formula, symmetry, system, method, remark, result
tetragonal CaN2Zr, I4_1/amd, -, HSE06, doubtful: it includes the strain energy of another functional's geometry, ΔHf -1.55 eV/atom
La3Sc3P2As3Sb, Cm, -, PET-MAD-S 1.6 (machine-learned potential), -, mean atomic volume 25.5 Å^3/atom
CsK2TlCl4, P2/m, -, PET-OMat-S (machine-learned potential), -, "isotropic shear modulus μ (Hill approximation) 7.85 GPa; Hill-averaged Young's modulus 20.08 GPa; Poisson's ratio from the Hill-averaged bulk and shear moduli 0.279; longitudinal sound velocity vl (polycrystalline) 2.816 km/s; speed of sound (shear waves, polycrystal) 1.561 km/s; Debye temperature from elastic wave velocities 156.9 K"
tetragonal GaRu2W, P4/mmm, -, vdW-DF3-opt1, doubtful: it includes the strain energy of another functional's geometry, ΔHf -0.18 eV/atom
rhombohedral Co4Ga2MnV, R3m, ordered R3m structure with 25% unlike-atom pairs, r²SCAN, -, mean atomic volume 11.8 Å^3/atom
rhombohedral Ca4GePt4Si3, R3, -, HSE06, -, ΔHf -1.02 eV/atom
tetragonal Pt4Si5, I4/mmm, -, GGA-PBEsol, -, crystal density 11.79 g/cc; average nearest-neighbor distance 2.530 Å; a-axis lattice constant 7.963 Å; cell parameter along the c axis 4.088 Å; mean bond length between the Si site and its 12 nearest neighbours 2.706 Å
MoPt, Pmma, -, r2SCAN+rVV10, -, mean density of states in a window of roughly ±0.2 eV centred on EF 0.660 states/eV per atom; average Fermi velocity 3.996 10⁵ m/s
triclinic C22H12N2O2S, P-1, under 1 GPa, rVV10, -, lowest zone-center optical phonon frequency (negative if imaginary) 40.85 1/cm
trigonal S4Te2VW2, P3m1, -, rMGGAC, -, mean density of states in a window of roughly ±0.2 eV centred on EF 0.200 states/eV per atom; spin polarization ratio near the Fermi energy -86.80 %; maximum spin magnetic moment on a single atom 0.840 μ_B
Mo2Pd2GeSi, Pmc21, -, GGA-PBEsol, -, mean atomic volume 14.4 Å^3/atom
trigonal Al3Ni2Ru, P-3m1, -, HISS, -, calculated E_gap 0.00 eV
CrPt, Pmma, -, GGA-PBEsol, -, mean atomic volume 13.3 Å^3/atom
rhombohedral AsB2Bi, R3m, -, r²SCAN, -, calculated direct band gap 0.283 eV
hexagonal InPd3Sn2, P6_3/mmc, -, r²SCAN, -, mean atomic volume 20.5 Å^3/atom
hexagonal CsF3Ta, P6_3/mmc, -, PET-MAD-S 1.6 (machine-learned potential), -, mean atomic volume 18.2 Å^3/atom